SCAN predicts that ZrAuInCl6 (P3m1, No. 156) has an atomic volume of 32 A^3/atom.
PET-OMat-S (machine-learned potential) predicts that TiSnS2Te2 (C2) has an atomic volume of 39 A^3/atom.
HSE06 gives In2O3 (P63/mmc) (at 2 GPa) a calculated band gap Eg of 2.3 eV. Measurements on In2O3 (Ia-3) find an optical gap of 3.75 eV (direct, undoped).
r²SCAN gives Hf5ZrGa2N2 (Amm2) (on the lattice of ZrV5Ga2N2) a lowest zone-center optical phonon frequency (negative if imaginary) of 100.1 cm^-1.
PET-OMAD-S (machine-learned potential) predicts that CuCo2Nb (Fm-3m, No. 225) ((001) in-plane biaxial strain of -1.5%) has an atomic volume of 12 A^3/atom.
PET-OMat-S (machine-learned potential) gives LiTiPtAl (F-43m) a ΔHf of -0.9 eV per atom.
PBEsol gives Pb2AlNaO6 (R3, No. 146) (remark: without LO-TO splitting) a highest phonon wavenumber at q = 0 (without LO–TO splitting) of 601 cm^-1.
r²SCAN gives 8H-carborundum (P6_3mc, No. 186) ((0001) in-plane biaxial strain of -0.5%) a lowest zone-center optical phonon frequency (negative if imaginary) of 115.2 cm^-1, an average lattice thermal conductivity at 300 K of 372.3 W/m-K, a κL perpendicular to c at 300 K of 416.0 W/m-K, a c-axis lattice thermal conductivity at 300 K of 284.9 W/m-K and an orientation-averaged phonon thermal conductivity at 300 K for isotopically pure material of 423.5 W/m-K. Experiment gives unstrained SiC (4H, P63mc) a thermal conductivity of 4.9 W/(cm K) (298 K, high purity). Experiment gives unstrained SiC (6H, P63mc) a thermal conductivity of 490 W/(m K) (single crystal, in the basal plane, 300 K, high purity) and a thermal conductivity of 273 W/(m K) (single crystal, along c, 300 K, semi-insulating).